[r2SCAN+rVV10] SrPdSb (space group I41md): absorptive part of the interband relative permittivity at 3 eV = 8.3, absorptive part of the interband relative permittivity at 5 eV = 5.9
[r²SCAN] ZnSc₃N₂ (space group #194): absorptive part of the interband relative permittivity at 0.5 eV = 45, absorptive part of the interband relative permittivity at 0.75 eV = 28, absorptive part of the interband relative permittivity at 1 eV = 26, absorptive part of the interband relative permittivity at 1.25 eV = 12, absorptive part of the interband relative permittivity at 1.5 eV = 11, absorptive part of the interband relative permittivity at 2 eV = 7.0